Calculated properties

formula & symmetry & functional & Ni quadrupolar coupling constant C$_{Q}$ (absolute value) [MHz] & highest NQR transition frequency for Ni [MHz] & main component V$_{zz}$ of the EFG tensor at Ga [×10²¹ V/m²] & EFG asymmetry parameter η at the Ga site & Ga quadrupolar coupling constant C$_{Q}$ (absolute value) [MHz] & highest NQR transition frequency for Ga [MHz] \\
\hline
CoNiGa$_{2}$ & P4/mmm, no. 123 & DFT-r2SCAN & 1.57 & 0.787 & 1.11 & 0.35 & 4.58 & 2.34 \\